Crystal	Symmetry	System	Functional	Remark	Result
orthorhombic YAgBr2Cl2	Cmmm	-	HSEsol	-	calculated electronic band gap 3.59 eV
orthorhombic LiScSiO4	Pnma	-	r²SCAN	-	energy gain upon hole self-trapping 0.81 eV; separation between the STH level and the top of the valence band 2.15 eV
orthorhombic thallium(I) orthovanadate	Imm2	(010) facet	r²SCAN	-	surface energy σ 0.28 J/m2
rutile vanadium(IV) oxide	-	(110) facet	r²SCAN	-	surface energy σ 0.33 J/m2
cubic PaIrSi	F-43m	(331) facet	r²SCAN	may be polar	surface energy σ 1.46 J/m2
monoclinic NaLi2NbSi4O12	P2/c	-	r²SCAN	-	V/N 10.9 A^3/atom
trigonal NaBi12AlTe21	P3	(0001) facet	r²SCAN+rVV10	-	surface energy σ 0.14 J/m2
orthorhombic MgZnAs4	P222_1	-	r²SCAN	-	magnetic moment per atom 0.00 Bohr magnetons per atom
trigonal W18CS35	P3m1	-	HSE	-	calculated electronic band gap 0.96 eV
rutile germanium(IV) oxide	-	-	r²SCAN	-	hydrogenic acceptor level depth EA − EV 176.2 meV; hydrogenic donor ionization energy ED 25.5 meV; orbit radius of a donor electron in the hydrogenic model 21.7 Å; static permittivity εs in the screened Coulomb potential of a point charge 12.9
hexagonal Ca2BiI	P-6m2	-	r²SCAN+rVV10	-	V/N 35.4 A^3/atom
triclinic Cs6InGaNb8W8O48	P1	without spin polarization	r²SCAN+U	-	E_f -2.55 eV atom⁻¹